Computed values

A surface O atom (bonded to Si, and to Hf of the adsorbate; 0.3 Å below the adsorbate-free surface's top heavy atom) beside the adsorbed product of the step O-Hf(NEtMe)3* + tBuOH → O-Hf(NEtMe)2(OtBu)* + HNEtMe (earlier: Hf(NEtMe)4 binds at O-H and loses NEtMe as HNEtMe) on silanol-terminated SiO2 (α-cristobalite, (101) face) with 4.9 single ≡Si–OH sites per nm² (surface coverage 0.61 nm⁻²) was studied in r2SCAN on r2SCAN+rVV10 geometries (remark: the product may have lower forms), where its Bader charge of O (ground state) equals -1.48 e and its Bader charge of O (with the core hole, counting its charge) equals -0.84 e.
The F_{O}–Si_{Hf} center in HZO in No. 7 (polar orthorhombic phase, alternating Hf/Zr (001) layers, charge state -1, O site coordinated by 2 Hf (2.13–2.25 Å) and 2 Zr (2.13–2.26 Å)) was studied in DFT-r2SCAN, where its Bader charge of O (mean over 2 atoms 2.9 Å from the defect's centre) equals -1.48 e, its Bader charge of O (one atom 3.0 Å from the defect's centre) equals -1.35 e, its Bader charge of O (one atom 3.1 Å from the defect's centre, the lower in value of 2 sorts there) equals -1.34 e, its Bader charge of O (one atom 3.1 Å from the defect's centre, the higher in value of 2 sorts there) equals -1.28 e, its Bader charge of O (one atom 3.2 Å from the defect's centre) equals -1.31 e and its Bader charge of O (one atom 3.6 Å from the defect's centre) equals -1.32 e.
Within r2SCAN on r2SCAN+rVV10 geometries, an O atom (in C2H6AlO3; bonded to H, O and Al; donating an H bond to O) of the adsorbed product of the step O-AlMe2* + O3 → O-AlMe(CH2-OOOH)* (earlier: AlMe3 monomer binds at O-H and loses Me as CH4) on surface-hydroxylated (0001) α-Al2O3 (areal density of bridging OH = 15.3 nm⁻²) (surface coverage 0.73 nm⁻²) (remark: the product may have lower forms) is found to have a Bader charge of O (ground state) of -0.77 e, a Bader charge of O (with the core hole, counting its charge) of -0.50 e and an adsorbate's gain of Bader electrons with the core hole (which overstates the charge transfer) of 0.15.
Within r2SCAN on r2SCAN+rVV10 geometries, a surface O atom (bonded to Hf, and to Mo of the adsorbate; accepting an H bond from O; 0.1 Å above the adsorbate-free surface's top heavy atom) beside the adsorbed product of the step O-MoO2Cl* + H2O → O-MoO2(OH)* + HCl (earlier: MoO2Cl2 binds at O-H and loses Cl as HCl) on (-111)-oriented monoclinic HfO2 after surface hydroxylation (2.3 × 10¹⁴ terminal and 2.3 × 10¹⁴ bridging OH groups/cm²) (surface coverage 0.76 nm⁻²) (remark: the product may have lower forms) is found to have a Bader charge of O (ground state) of -1.05 e and a Bader charge of O (with the core hole, counting its charge) of -0.68 e.